interstitial H near SiO$_{2}$ on polar GaN faces (1.6 Å into the amorphous SiO2 from interface 1, the Ga face, (0001), of GaN against SiO2, bonded to 1 O at charge +1, bonded to 1 Ga at charge -1) was studied in TASK (remark: one site in one model; a metastable level in HSE06; the H stays a proton, with its electrons on the stack's own atoms; the same calculation in HSE06 missed its lab check), where its ε(+1/0) − E$_{VBM}$, GaN equals 2.43 eV and its ε(0/-1) − E$_{VBM}$, GaN equals 1.11 eV.